B3LYP-D4/C-PCM run on second transition state in the aqueous cleavage of the Si-O bond of Si(NHSiH3)(OSiH3)(OH)-OSiH3 (a cluster model of silicon oxynitride) by OH⁻, 3 further explicit waters, etchant at 1 mol/L, associative path; at this point: Si-O breaks finished: Si(central)–O(leaving) bond length = 2.347 Å, magnitude of the unstable-mode frequency = 140 cm⁻¹
r2SCAN+rVV10 run on ferroelectric orthorhombic (Pca2_1) Hf0.5Zr0.5O2(001) sandwiched between IrAl(110) electrodes under short-circuit conditions, single-domain ordered-alloy film of 8 cation layers, abrupt interfaces, CsCl-type IrAl coherently strained to the film, cubic fluorite as the polarization reference (remark: not checked against measurements) finished: out-of-plane zero-field polarization of the structure at the film center, relative to cubic fluorite = 56.7 μC/cm², electric flux density D at mid-thickness of the film = 56.7 μC/cm², perpendicular strain ε⊥ at the centre of the film, measured from bulk with the same in-plane lattice = -0.2 %, avg. out-of-plane polar cation–anion offset (bulk) = 0.29 Å
RPBE//rev-vdW-DF2 run on CH2NCH_ads → CH2NC_ads + H_ads on silicon-terminated NiSi2(111) (remark: the surface itself rearranges) finished: activation energy from the adsorbed reactant = 1.15 eV
r²SCAN run on Ta (Im-3m), in tension along [110], other stresses relaxed finished: minimum eigenvalue of the acoustic tensor at 7.5% tensile strain = 21.1 GPa